{"formula": "TiTaNi₂Al₄", "sg": "Pmm2, No. 25", "case": "[001], [010] shear strain component = +2.25%", "xc": "DFT (PBE)", "Fermi-level density of states [states/eV per atom]": 0.640}
{"formula": "HfZrAs₃Se", "sg": "P4mm, No. 99", "case": "+3% biaxial strain parallel to (110)", "xc": "PET-OMat-S (machine-learned potential)", "ΔE vs. the undeformed cell [meV/atom]": 24.12, "mean in-plane stress σ∥ (positive = tensile) [GPa]": 6.071}